Relaxed structures from a DFT study of B on Si's site at the Si core of the basal 90° Shockley partial in SiC (P63mc)

They can include metastable forms and reference structures, such as a clean host or a free molecule. Learned potentials proposed many of the starting structures, and made any amorphous part.

The defect in the dipole's cell (BC448Si447, charge +1), relaxed in r2SCAN:
896
Lattice="19.5304 -20.1947 -1.4829 17.7455 20.1947 1.5496 0 0 12.3107" pbc="T T T"
C 7.009 -2.98 -0.08
Si 5.33 -2.254 -0.089
C 19.098 -17.969 0.03
Si 20.9 -17.345 0.007
C 20.982 -15.451 0.019
C 15.686 -15.421 0.049
Si 17.464 -14.798 0.036
Si 22.776 -14.827 0.012
C 17.499 -12.907 0.038
C 22.814 -12.922 0.027
Si 15.736 -12.275 0.044
Si 21.042 -12.286 0.031
Si 26.389 -12.316 0.043
C 10.429 -10.42 0.037
C 15.736 -10.397 0.046
C 21.052 -10.391 0.037
C 26.399 -10.397 0.043
Si 13.963 -9.779 0.048
Si 19.272 -9.76 0.042
Si 24.618 -9.751 0.037
C 8.648 -7.955 0.008
C 19.25 -7.863 0.047
C 24.614 -7.833 0.035
Si 10.42 -7.357 0.041
Si 21.022 -7.232 0.04
Si 26.397 -7.185 0.036
C 20.969 -5.339 0.038
C 26.382 -5.263 0.027
Si 6.933 -4.853 -0.028
Si 22.737 -4.697 0.025
C 22.626 -2.801 0.005
Si 20.796 -2.191 0.026
Si 26.272 -2.11 -0.014
C 20.59 -0.306 0.013
C 13.941 -7.901 0.054
C 29.971 -7.823 0.056
Si 15.696 -7.258 0.055
C 10.411 -5.509 0.06
C 15.644 -5.375 0.066
C 31.802 -5.302 0.065
Si 12.138 -4.819 0.076
Si 17.392 -4.728 0.055
Si 28.179 -4.596 0.052
C 12.083 -2.934 0.116
C 17.279 -2.835 0.059
C 33.72 -2.802 0.063
C 28.161 -2.643 0.065
Si 15.482 -2.219 0.087
Si 31.952 -2.141 0.084
C 15.259 -0.334 0.11
C 32.215 -0.25 0.144
Si 34.029 0.357 0.091
Si 10.318 -2.408 0.15
Si 13.43 0.279 0.172
B 29.192 0.651 0.161
C 9.896 -0.575 0.448
C 8.308 -0.56 1.105
Si 7.889 -2.392 1.444
Si 4.756 0.292 1.39
Si 6.778 2.767 1.447
C 23.656 -15.472 1.547
Si 7.766 -7.352 1.54
C 7.778 -5.496 1.524
C 4.433 -2.876 1.463
C 25.36 -2.747 1.523
Si 2.709 -2.214 1.48
Si 23.493 -2.166 1.536
C 2.925 -0.318 1.454
C 23.242 -0.28 1.49
Si 21.425 0.339 1.538
Si 26.5 0.538 1.461
C 4.936 2.183 1.451
Si 22.993 2.882 1.548
C 6.82 4.676 1.498
Si 10.429 10.438 1.543
C 15.797 12.313 1.546
C 21.099 12.283 1.54
Si 17.582 12.933 1.541
Si 22.871 12.886 1.539
Si 12.237 12.981 1.546
C 17.64 14.827 1.532
C 22.906 14.762 1.521
Si 14.091 15.492 1.542
Si 19.432 15.453 1.521
C 19.548 17.35 1.499
Si 17.804 17.997 1.519
Si 18.241 -17.331 1.572
C 18.325 -15.441 1.572
Si 14.836 -14.772 1.591
Si 20.11 -14.812 1.561
C 14.858 -12.893 1.585
C 20.15 -12.913 1.569
C 25.488 -12.946 1.576
Si 13.093 -12.272 1.586
Si 18.384 -12.281 1.576
Si 23.713 -12.297 1.569
C 13.088 -10.408 1.584
C 18.388 -10.393 1.581
C 23.725 -10.39 1.575
Si 11.313 -9.808 1.578
Si 16.613 -9.764 1.586
Si 21.942 -9.756 1.576
Si 27.291 -9.75 1.584
C 11.301 -7.947 1.581
C 16.588 -7.875 1.592
C 21.927 -7.851 1.578
C 27.294 -7.82 1.579
Si 13.053 -7.298 1.593
Si 18.351 -7.243 1.587
Si 23.706 -7.214 1.573
Si 29.077 -7.174 1.594
C 13.018 -5.424 1.611
C 18.295 -5.355 1.591
C 23.666 -5.311 1.566
C 29.084 -5.237 1.597
Si 9.541 -4.919 1.601
Si 14.751 -4.752 1.609
Si 20.053 -4.715 1.578
Si 25.445 -4.655 1.557
Si 30.904 -4.642 1.6
C 14.652 -2.859 1.628
C 19.937 -2.821 1.569
C 30.951 -2.717 1.61
Si 18.126 -2.202 1.594
Si 34.658 -2.181 1.599
Si 29.133 -2.029 1.599
C 17.927 -0.316 1.595
C 34.864 -0.287 1.618
C 29.287 -0.106 1.606
Si 16.11 0.309 1.635
Si 36.676 0.336 1.582
C 10.511 2.085 1.642
C 15.943 2.202 1.612
C 21.261 2.228 1.56
C 26.466 2.346 1.554
C 31.572 2.297 1.628
Si 12.305 2.769 1.63
Si 17.704 2.838 1.587
Si 33.36 2.892 1.607
Si 28.215 2.966 1.613
C 12.239 4.673 1.59
C 17.618 4.726 1.573
C 22.928 4.759 1.557
C 28.189 4.824 1.597
Si 8.627 5.286 1.558
Si 14.022 5.332 1.582
Si 19.381 5.366 1.564
Si 24.669 5.427 1.564
Si 29.95 5.443 1.606
C 8.637 7.219 1.551
C 13.993 7.241 1.566
C 19.342 7.258 1.559
C 24.647 7.294 1.569
C 29.954 7.311 1.597
Si 12.205 7.865 1.563
Si 17.559 7.881 1.561
Si 22.871 7.893 1.561
Si 28.183 7.918 1.591
C 12.206 9.78 1.552
C 17.55 9.772 1.553
C 22.858 9.763 1.556
Si 15.775 10.41 1.553
Si 21.089 10.396 1.551
Si 26.398 10.378 1.568
C 9.556 -3.089 1.662
Si 12.867 -2.26 1.662
C 12.58 -0.377 1.741
Si 31.362 0.439 1.653
Si 10.706 0.185 1.883
Si 7.49 0.206 2.755
C 5.616 -0.36 2.898
Si 6.933 -4.853 3.049
C 7.009 -2.98 2.998
Si 5.33 -2.254 2.989
C 25.803 -0.242 2.957
Si 2.067 0.321 3.005
Si 24.011 0.373 3.037
C 7.685 2.104 2.974
C 2.237 2.213 3.021
Si 4.054 2.825 3
Si 5.93 5.331 3.04
C 19.095 -17.969 3.105
Si 20.898 -17.345 3.084
C 20.982 -15.451 3.096
C 15.689 -15.423 3.127
Si 17.464 -14.799 3.115
Si 22.776 -14.828 3.09
C 17.5 -12.907 3.116
C 22.814 -12.922 3.105
Si 15.738 -12.273 3.123
Si 21.042 -12.287 3.108
Si 26.389 -12.316 3.121
C 10.428 -10.42 3.114
C 15.736 -10.395 3.124
C 21.052 -10.391 3.115
C 26.398 -10.397 3.121
Si 13.963 -9.778 3.125
Si 19.272 -9.76 3.12
Si 24.619 -9.75 3.115
C 8.647 -7.954 3.085
C 13.94 -7.9 3.131
C 19.25 -7.863 3.124
C 24.614 -7.832 3.113
C 29.97 -7.823 3.134
Si 10.419 -7.358 3.118
Si 15.696 -7.258 3.133
Si 21.021 -7.232 3.118
Si 26.397 -7.182 3.114
C 10.411 -5.509 3.138
C 15.644 -5.374 3.143
C 20.969 -5.339 3.115
C 26.38 -5.256 3.106
C 31.801 -5.304 3.134
Si 17.392 -4.727 3.133
Si 22.737 -4.697 3.103
Si 28.174 -4.578 3.134
C 17.279 -2.834 3.137
C 22.625 -2.799 3.081
C 33.709 -2.798 3.134
Si 20.794 -2.189 3.102
Si 26.216 -2.106 3.073
C 20.585 -0.304 3.088
Si 18.773 0.323 3.125
Si 34.001 0.358 3.148
C 18.611 2.215 3.123
C 34.192 2.243 3.142
C 23.876 2.26 3.081
Si 9.545 2.692 3.135
Si 20.36 2.852 3.104
Si 25.579 2.971 3.1
C 9.529 4.626 3.114
C 14.938 4.711 3.123
C 20.281 4.737 3.101
C 25.554 4.822 3.1
Si 11.321 5.297 3.122
Si 16.711 5.354 3.112
Si 22.033 5.383 3.098
Si 27.312 5.45 3.132
C 11.311 7.221 3.103
C 16.673 7.253 3.101
C 21.999 7.266 3.099
C 27.301 7.312 3.126
Si 9.531 7.865 3.091
Si 14.885 7.874 3.103
Si 20.221 7.884 3.097
Si 25.525 7.907 3.11
C 9.537 9.789 3.081
C 14.881 9.775 3.093
C 20.208 9.767 3.091
C 25.513 9.767 3.105
Si 13.104 10.419 3.09
Si 18.438 10.405 3.09
Si 23.739 10.384 3.094
C 13.123 12.335 3.083
C 18.456 12.301 3.081
C 23.739 12.256 3.082
Si 14.917 12.949 3.083
Si 20.233 12.919 3.076
C 14.968 14.848 3.08
C 20.286 14.808 3.062
Si 22.068 15.422 3.052
Si 16.773 15.468 3.07
C 16.883 17.367 3.062
Si 12.138 -4.819 3.154
C 12.083 -2.933 3.193
C 28.155 -2.589 3.152
Si 10.319 -2.408 3.228
Si 15.482 -2.218 3.165
Si 31.932 -2.147 3.152
C 15.26 -0.333 3.187
C 32.15 -0.252 3.184
Si 13.43 0.279 3.25
C 13.248 2.171 3.178
C 29.016 2.399 3.195
Si 15.022 2.819 3.151
Si 30.771 2.954 3.179
C 30.814 4.819 3.151
Si 28.778 0.574 3.388
C 9.897 -0.575 3.526
C 8.308 -0.56 4.182
Si 26.612 0.552 4.429
C 4.433 -2.876 4.541
Si 7.889 -2.392 4.522
C 2.925 -0.318 4.531
Si 4.755 0.292 4.468
C 4.936 2.183 4.528
Si 6.777 2.767 4.524
C 23.656 -15.472 4.624
Si 20.111 -14.811 4.639
C 20.151 -12.913 4.647
Si 23.712 -12.296 4.647
Si 7.766 -7.351 4.618
C 7.778 -5.496 4.602
C 23.663 -5.313 4.645
Si 25.442 -4.655 4.64
C 19.938 -2.82 4.648
C 25.346 -2.754 4.612
Si 2.708 -2.214 4.557
Si 23.483 -2.164 4.62
C 23.208 -0.283 4.581
Si 21.411 0.339 4.625
C 21.254 2.229 4.639
C 26.432 2.395 4.629
Si 22.988 2.88 4.628
C 6.82 4.676 4.576
C 22.927 4.76 4.635
Si 8.627 5.286 4.636
Si 19.382 5.366 4.642
Si 24.668 5.43 4.643
C 8.636 7.219 4.629
C 13.993 7.241 4.644
C 19.342 7.258 4.637
C 24.648 7.297 4.646
Si 12.205 7.865 4.64
Si 17.559 7.881 4.639
Si 22.871 7.894 4.638
C 12.206 9.78 4.629
C 17.55 9.772 4.631
C 22.857 9.764 4.633
Si 10.429 10.438 4.621
Si 15.775 10.41 4.63
Si 21.089 10.397 4.629
Si 26.397 10.378 4.645
C 15.797 12.313 4.622
C 21.099 12.283 4.617
Si 17.582 12.934 4.619
Si 22.871 12.886 4.617
Si 12.237 12.98 4.619
C 17.639 14.827 4.609
C 22.906 14.763 4.598
Si 14.088 15.492 4.617
Si 19.431 15.453 4.598
C 19.547 17.35 4.576
Si 17.803 17.997 4.595
C 17.996 19.893 4.594
Si 18.245 -17.331 4.651
C 18.328 -15.44 4.651
Si 14.837 -14.772 4.667
C 14.858 -12.892 4.662
C 25.488 -12.946 4.654
Si 13.094 -12.268 4.665
Si 18.384 -12.281 4.654
C 13.088 -10.405 4.663
C 18.388 -10.393 4.659
C 23.725 -10.39 4.652
Si 11.313 -9.808 4.656
Si 16.614 -9.763 4.663
Si 21.942 -9.756 4.654
Si 27.291 -9.749 4.661
C 11.301 -7.947 4.659
C 16.588 -7.874 4.67
C 21.927 -7.851 4.656
C 27.294 -7.819 4.656
Si 13.053 -7.298 4.671
Si 18.351 -7.242 4.665
Si 23.705 -7.214 4.652
Si 29.076 -7.171 4.67
C 13.019 -5.424 4.688
C 18.296 -5.354 4.669
C 29.086 -5.231 4.674
Si 9.541 -4.919 4.679
Si 14.752 -4.752 4.687
Si 20.054 -4.714 4.656
Si 30.918 -4.658 4.68
C 9.556 -3.089 4.74
C 14.653 -2.859 4.706
C 30.985 -2.756 4.693
Si 12.868 -2.26 4.739
Si 18.127 -2.201 4.672
Si 34.652 -2.183 4.672
Si 29.198 -2.054 4.723
C 17.927 -0.315 4.674
C 34.845 -0.287 4.681
Si 16.11 0.31 4.713
Si 36.667 0.335 4.652
C 10.511 2.085 4.72
C 15.943 2.202 4.69
C 31.586 2.277 4.712
Si 12.306 2.769 4.708
Si 17.704 2.838 4.666
Si 33.361 2.886 4.69
Si 28.171 3.028 4.713
C 12.239 4.673 4.668
C 17.619 4.726 4.651
C 28.183 4.869 4.689
Si 14.022 5.332 4.66
Si 29.952 5.456 4.688
C 29.956 7.32 4.676
Si 28.182 7.919 4.669
C 12.581 -0.377 4.819
Si 31.388 0.393 4.772
C 29.603 -0.195 4.87
Si 10.706 0.185 4.961
Si 7.49 0.206 5.833
C 5.615 -0.36 5.975
C 25.833 -0.226 5.99
Si 6.933 -4.853 6.127
C 7.009 -2.98 6.075
Si 5.33 -2.254 6.066
Si 26.225 -2.082 6.141
Si 2.064 0.321 6.08
Si 24.042 0.369 6.099
C 7.685 2.104 6.051
C 2.236 2.213 6.098
Si 4.054 2.825 6.077
Si 5.93 5.331 6.117
C 20.286 14.808 6.139
Si 22.068 15.422 6.13
Si 16.772 15.468 6.147
C 16.881 17.368 6.137
C 19.101 -17.969 6.184
Si 20.9 -17.345 6.162
C 20.983 -15.451 6.174
C 15.692 -15.422 6.204
Si 17.466 -14.798 6.192
Si 22.777 -14.827 6.168
C 17.501 -12.906 6.193
C 22.815 -12.921 6.183
Si 15.739 -12.272 6.2
Si 21.042 -12.286 6.186
Si 26.389 -12.316 6.198
C 10.429 -10.418 6.194
C 15.736 -10.395 6.202
C 21.052 -10.391 6.193
C 26.399 -10.396 6.198
Si 13.963 -9.777 6.203
Si 19.272 -9.759 6.198
Si 24.619 -9.75 6.192
C 8.647 -7.954 6.163
C 13.941 -7.9 6.209
C 19.25 -7.863 6.202
C 24.615 -7.831 6.191
C 29.97 -7.822 6.211
Si 10.419 -7.358 6.196
Si 15.696 -7.257 6.211
Si 21.021 -7.232 6.196
Si 26.398 -7.181 6.193
C 10.411 -5.509 6.216
C 15.645 -5.374 6.221
C 20.968 -5.339 6.194
C 26.382 -5.257 6.184
C 31.807 -5.314 6.216
Si 12.138 -4.819 6.231
Si 17.392 -4.727 6.211
Si 22.736 -4.696 6.182
Si 28.176 -4.577 6.216
C 17.281 -2.834 6.216
C 22.622 -2.801 6.165
C 33.726 -2.809 6.216
C 28.166 -2.597 6.238
Si 15.483 -2.218 6.243
Si 20.793 -2.188 6.184
Si 31.959 -2.15 6.238
C 20.58 -0.304 6.174
Si 18.772 0.323 6.207
Si 34.024 0.353 6.24
C 18.61 2.215 6.203
C 34.204 2.241 6.223
C 23.87 2.259 6.158
Si 9.545 2.692 6.213
Si 15.022 2.818 6.229
Si 20.359 2.852 6.183
Si 30.772 2.948 6.248
Si 25.569 2.975 6.166
C 9.529 4.626 6.191
C 14.939 4.71 6.201
C 20.281 4.737 6.18
C 25.549 4.832 6.184
C 30.815 4.818 6.226
Si 11.321 5.297 6.199
Si 16.712 5.354 6.19
Si 22.034 5.383 6.177
Si 27.303 5.47 6.219
C 11.311 7.221 6.181
C 16.673 7.253 6.179
C 21.999 7.266 6.177
C 27.297 7.326 6.21
Si 9.531 7.865 6.168
Si 14.885 7.874 6.18
Si 20.221 7.884 6.175
Si 25.522 7.913 6.19
C 9.536 9.79 6.159
C 14.881 9.775 6.17
C 20.208 9.767 6.169
C 25.511 9.771 6.183
Si 13.104 10.419 6.166
Si 18.438 10.405 6.168
Si 23.737 10.385 6.172
C 13.122 12.335 6.159
C 18.455 12.301 6.158
C 23.738 12.258 6.16
Si 14.916 12.948 6.16
Si 20.233 12.919 6.154
C 14.967 14.847 6.154
C 12.083 -2.934 6.271
Si 10.319 -2.409 6.306
C 15.262 -0.333 6.266
C 32.222 -0.261 6.289
Si 13.431 0.279 6.328
C 13.249 2.171 6.256
C 29.013 2.394 6.26
Si 28.827 0.549 6.481
C 9.897 -0.575 6.603
C 8.307 -0.56 7.26
Si 4.754 0.292 7.545
Si 26.633 0.543 7.471
C 4.432 -2.875 7.618
Si 7.888 -2.392 7.6
Si 2.707 -2.214 7.634
C 2.922 -0.318 7.607
C 4.935 2.183 7.606
Si 6.777 2.767 7.602
Si 18.247 -17.33 7.728
C 23.656 -15.472 7.702
C 18.329 -15.439 7.729
Si 14.839 -14.77 7.742
Si 20.112 -14.811 7.717
C 14.859 -12.891 7.739
C 20.152 -12.912 7.725
C 25.488 -12.946 7.731
Si 13.094 -12.27 7.741
Si 18.385 -12.281 7.732
Si 23.713 -12.296 7.724
C 13.088 -10.406 7.741
C 18.388 -10.393 7.737
C 23.725 -10.389 7.73
Si 11.313 -9.807 7.735
Si 16.614 -9.763 7.742
Si 21.942 -9.755 7.732
Si 27.291 -9.749 7.739
C 11.301 -7.946 7.737
C 16.588 -7.874 7.748
C 21.928 -7.85 7.734
C 27.295 -7.818 7.734
Si 7.766 -7.351 7.696
Si 13.053 -7.297 7.749
Si 18.352 -7.242 7.743
Si 23.706 -7.212 7.729
Si 29.078 -7.17 7.749
C 7.778 -5.496 7.68
C 18.296 -5.354 7.747
C 23.666 -5.31 7.723
Si 20.054 -4.714 7.734
Si 25.445 -4.648 7.715
C 19.939 -2.82 7.729
C 25.355 -2.747 7.685
Si 23.491 -2.16 7.696
C 23.227 -0.28 7.655
Si 21.426 0.339 7.702
Si 36.677 0.335 7.734
C 21.255 2.229 7.718
C 26.439 2.387 7.694
Si 17.705 2.838 7.745
Si 22.99 2.877 7.703
C 6.82 4.676 7.653
C 12.239 4.673 7.745
C 17.619 4.726 7.73
C 22.927 4.759 7.714
Si 8.627 5.286 7.713
Si 14.022 5.332 7.737
Si 19.382 5.365 7.721
Si 24.667 5.433 7.723
C 8.636 7.219 7.707
C 13.993 7.241 7.721
C 19.342 7.257 7.715
C 24.646 7.299 7.727
Si 12.205 7.865 7.718
Si 17.56 7.881 7.716
Si 22.871 7.895 7.717
Si 28.182 7.921 7.75
C 12.206 9.781 7.706
C 17.55 9.772 7.708
C 22.857 9.765 7.711
Si 10.429 10.439 7.698
Si 15.775 10.409 7.707
Si 21.088 10.397 7.706
Si 26.397 10.379 7.724
C 15.797 12.313 7.699
C 21.098 12.283 7.695
Si 17.582 12.933 7.696
Si 22.87 12.886 7.695
Si 12.239 12.976 7.699
C 17.639 14.827 7.686
C 22.906 14.763 7.676
Si 14.094 15.487 7.696
Si 19.431 15.453 7.675
C 19.546 17.351 7.653
Si 17.802 17.997 7.671
C 17.991 19.893 7.667
C 13.018 -5.424 7.766
C 29.09 -5.23 7.754
Si 9.541 -4.919 7.756
Si 14.752 -4.752 7.764
Si 30.922 -4.659 7.757
C 9.556 -3.089 7.817
C 14.652 -2.859 7.784
C 30.995 -2.756 7.772
Si 12.867 -2.26 7.817
Si 18.128 -2.202 7.752
Si 34.663 -2.184 7.753
Si 29.21 -2.05 7.811
C 17.931 -0.316 7.757
C 34.87 -0.289 7.769
Si 16.112 0.31 7.793
Si 31.414 0.39 7.849
C 10.511 2.085 7.797
C 15.944 2.202 7.769
C 31.593 2.277 7.786
Si 12.306 2.769 7.786
Si 33.366 2.887 7.764
Si 28.174 3.025 7.778
C 28.184 4.869 7.764
Si 29.953 5.456 7.762
C 29.956 7.321 7.753
C 12.58 -0.377 7.896
C 29.629 -0.193 7.986
Si 10.706 0.185 8.039
Si 7.489 0.206 8.91
Si 5.33 -2.254 9.144
C 5.615 -0.36 9.053
C 25.858 -0.223 9.067
C 7.684 2.104 9.129
Si 20.901 -17.345 9.241
Si 22.777 -14.827 9.245
C 8.647 -7.954 9.241
Si 6.933 -4.853 9.205
C 7.008 -2.98 9.153
C 22.63 -2.797 9.245
Si 26.235 -2.077 9.216
Si 2.067 0.321 9.161
Si 24.07 0.37 9.169
C 2.238 2.213 9.177
C 23.878 2.257 9.235
Si 4.054 2.826 9.155
Si 25.579 2.97 9.232
Si 5.931 5.332 9.195
Si 9.531 7.865 9.246
C 9.537 9.789 9.236
C 14.882 9.775 9.248
C 20.208 9.767 9.247
Si 13.104 10.418 9.245
Si 18.438 10.405 9.245
Si 23.738 10.384 9.25
C 13.124 12.332 9.239
C 18.455 12.301 9.236
C 23.739 12.257 9.237
Si 14.917 12.946 9.238
Si 20.232 12.919 9.232
C 14.971 14.844 9.234
C 20.285 14.808 9.217
Si 22.067 15.422 9.208
Si 16.774 15.467 9.225
C 16.887 17.365 9.217
C 19.1 -17.968 9.264
C 20.983 -15.451 9.252
C 15.691 -15.42 9.281
Si 17.466 -14.797 9.27
C 17.5 -12.906 9.271
C 22.815 -12.922 9.26
Si 15.737 -12.274 9.278
Si 21.042 -12.286 9.264
Si 26.389 -12.316 9.276
C 10.429 -10.419 9.271
C 15.736 -10.396 9.28
C 21.052 -10.39 9.27
C 26.399 -10.397 9.276
Si 13.963 -9.778 9.281
Si 19.273 -9.759 9.275
Si 24.619 -9.749 9.27
C 13.941 -7.901 9.287
C 19.251 -7.862 9.28
C 24.616 -7.83 9.269
C 29.972 -7.825 9.287
Si 10.419 -7.357 9.274
Si 15.696 -7.258 9.288
Si 21.022 -7.231 9.273
Si 26.399 -7.179 9.27
C 10.411 -5.509 9.293
C 15.644 -5.375 9.299
C 20.97 -5.338 9.272
C 26.385 -5.252 9.262
C 31.808 -5.311 9.296
Si 12.138 -4.819 9.309
Si 17.392 -4.727 9.289
Si 22.739 -4.695 9.26
Si 28.182 -4.572 9.297
C 12.083 -2.933 9.348
C 17.279 -2.835 9.293
C 33.729 -2.808 9.295
C 28.176 -2.582 9.325
Si 15.482 -2.219 9.321
Si 20.8 -2.189 9.263
Si 31.964 -2.148 9.316
C 15.26 -0.333 9.344
C 20.601 -0.304 9.257
Si 18.781 0.323 9.288
Si 34.036 0.353 9.32
C 13.248 2.171 9.334
C 18.614 2.215 9.282
C 34.207 2.242 9.3
C 29.027 2.404 9.324
Si 9.545 2.692 9.29
Si 15.022 2.819 9.307
Si 20.364 2.851 9.261
Si 30.78 2.955 9.315
C 9.529 4.626 9.269
C 14.938 4.711 9.279
C 20.282 4.736 9.259
C 25.553 4.827 9.26
C 30.819 4.822 9.301
Si 11.321 5.297 9.277
Si 16.712 5.354 9.268
Si 22.035 5.382 9.254
Si 27.308 5.458 9.299
C 11.311 7.221 9.258
C 16.673 7.253 9.257
C 22 7.265 9.256
C 27.3 7.318 9.29
Si 14.885 7.874 9.258
Si 20.221 7.884 9.253
Si 25.524 7.909 9.269
C 25.512 9.768 9.262
Si 10.318 -2.409 9.383
C 32.235 -0.26 9.373
Si 13.43 0.279 9.406
Si 28.865 0.567 9.567
C 9.896 -0.575 9.681
C 8.307 -0.56 10.337
Si 26.694 0.55 10.524
Si 4.755 0.292 10.623
C 4.433 -2.876 10.696
Si 7.888 -2.392 10.677
Si 2.709 -2.214 10.713
C 2.925 -0.318 10.687
C 23.283 -0.281 10.747
C 4.936 2.183 10.684
Si 6.777 2.767 10.68
C 6.82 4.676 10.731
C 19.548 17.35 10.732
C 17.997 19.893 10.75
Si 18.245 -17.329 10.807
C 23.656 -15.472 10.78
C 18.327 -15.439 10.806
Si 14.832 -14.779 10.819
Si 20.111 -14.811 10.795
C 14.854 -12.898 10.817
C 20.151 -12.912 10.802
C 25.488 -12.946 10.809
Si 13.091 -12.273 10.819
Si 18.384 -12.281 10.809
Si 23.713 -12.296 10.802
C 13.088 -10.408 10.819
C 18.389 -10.393 10.814
C 23.725 -10.39 10.807
Si 11.313 -9.807 10.812
Si 16.614 -9.764 10.819
Si 21.942 -9.755 10.809
Si 27.291 -9.75 10.816
C 11.301 -7.947 10.814
C 16.588 -7.875 10.825
C 21.928 -7.85 10.811
C 27.295 -7.82 10.811
Si 7.766 -7.352 10.774
Si 13.053 -7.297 10.827
Si 18.352 -7.243 10.82
Si 23.707 -7.212 10.807
Si 29.079 -7.175 10.824
C 7.778 -5.496 10.758
C 13.018 -5.424 10.844
C 18.295 -5.355 10.824
C 23.668 -5.309 10.8
C 29.093 -5.241 10.827
Si 9.541 -4.919 10.834
Si 14.751 -4.752 10.842
Si 20.054 -4.715 10.811
Si 30.919 -4.653 10.833
Si 25.448 -4.649 10.793
C 19.938 -2.822 10.804
C 25.366 -2.739 10.768
C 30.991 -2.745 10.849
Si 18.127 -2.203 10.828
Si 23.504 -2.167 10.777
Si 34.662 -2.183 10.833
C 17.928 -0.317 10.831
Si 21.444 0.34 10.788
Si 36.678 0.335 10.816
C 15.943 2.202 10.846
C 21.265 2.228 10.798
C 26.451 2.382 10.763
Si 17.705 2.838 10.822
Si 22.999 2.878 10.777
Si 33.368 2.891 10.839
C 12.239 4.673 10.823
C 17.619 4.726 10.807
C 22.93 4.757 10.793
C 28.191 4.846 10.849
Si 8.627 5.286 10.791
Si 14.022 5.332 10.815
Si 19.382 5.366 10.797
Si 24.672 5.425 10.8
Si 29.952 5.451 10.836
C 8.637 7.22 10.784
C 13.993 7.241 10.799
C 19.342 7.257 10.793
C 24.648 7.293 10.806
C 29.956 7.317 10.83
Si 12.205 7.865 10.796
Si 17.559 7.881 10.794
Si 22.872 7.892 10.795
Si 28.183 7.92 10.827
C 12.207 9.78 10.785
C 17.55 9.772 10.786
C 22.858 9.763 10.789
Si 10.43 10.437 10.775
Si 15.775 10.409 10.786
Si 21.089 10.396 10.784
Si 26.398 10.378 10.801
C 15.797 12.313 10.779
C 21.099 12.283 10.773
Si 17.582 12.933 10.774
Si 22.87 12.886 10.772
Si 12.24 12.977 10.777
C 17.639 14.827 10.765
C 22.906 14.763 10.754
Si 14.095 15.487 10.774
Si 19.431 15.452 10.754
Si 17.805 17.996 10.751
C 9.556 -3.089 10.895
C 14.652 -2.859 10.861
Si 12.867 -2.26 10.895
Si 29.212 -2.023 10.908
C 34.868 -0.288 10.854
Si 16.11 0.309 10.869
Si 31.424 0.404 10.917
C 10.511 2.085 10.875
C 31.596 2.285 10.859
Si 12.305 2.769 10.863
Si 28.193 2.993 10.853
C 12.579 -0.377 10.974
C 29.618 -0.13 11.131
Si 10.706 0.185 11.116
Si 7.49 0.206 11.988
C 5.616 -0.36 12.131
C 26.058 -0.214 12.182
Si 2.068 0.321 12.239
C 7.685 2.104 12.207
Si 4.055 2.826 12.233
Si 24.09 0.389 12.269
C 2.238 2.213 12.255
C 23.893 2.263 12.318
Si 20.363 2.852 12.337
Si 25.597 2.96 12.301
C 9.529 4.626 12.346
C 20.281 4.736 12.335
C 25.561 4.815 12.343
Si 5.931 5.331 12.273
Si 16.711 5.354 12.345
Si 22.034 5.382 12.331
C 11.311 7.221 12.336
C 16.673 7.253 12.335
C 21.999 7.265 12.333
Si 9.531 7.865 12.324
Si 14.885 7.874 12.336
Si 20.221 7.884 12.33
Si 25.525 7.909 12.346
C 9.537 9.789 12.314
C 14.881 9.775 12.326
C 20.208 9.767 12.324
C 25.513 9.768 12.339
Si 13.104 10.419 12.324
Si 18.438 10.405 12.323
Si 23.739 10.384 12.327
C 13.123 12.335 12.319
C 18.456 12.301 12.314
C 23.739 12.256 12.315
Si 14.917 12.948 12.317
Si 20.233 12.919 12.31
C 14.969 14.846 12.314
C 20.286 14.808 12.295
Si 22.068 15.422 12.286
Si 16.774 15.467 12.304
C 16.887 17.366 12.296
Si 18.776 0.323 12.359
C 13.248 2.171 12.411
C 18.614 2.215 12.358
C 29.017 2.246 12.398
C 34.2 2.244 12.38
Si 9.545 2.692 12.368
Si 15.022 2.819 12.384
Si 30.765 2.939 12.385
C 14.938 4.711 12.356
C 30.803 4.806 12.377
Si 11.321 5.297 12.355
Si 27.313 5.455 12.371
C 27.3 7.315 12.365
C 17.998 19.893 13.829
